compound	space group	case	method	result
GaAl2Sb3	#157	-	r²SCAN	enthalpy of formation -0.25 eV/atom
C54 RuAl2	-	biaxially strained by +0.5% in the (100) plane	r2SCAN+SOC	mean atomic volume 13.8 Å³/atom